Simulation summary

GFN1-xTB (tight binding) gives Ga4SbAs3 [P-43m, #215] a volume of 25.3 Å³ per atom.
DFT-PBEsol predicts that AgSeVO5 [Pbcm] (+0.75% biaxial strain in the (100) plane) has a hole mass (harmonic mean over directions) of 3.557 m_e, an energy relative to the unstrained cell of 0.629 meV/atom and a mean in-plane stress, positive in tension of 1.055 GPa.
DFT-PBE gives MgGd2Ge2 [P4/mbm, #127] (ε_[001] = -0.75%, uniaxial) a net magnetic moment of 2.83 μB per atom.
LAK predicts that FeTaTe4 [P2/m] has a net magnetic moment of 0.44 μB per atom.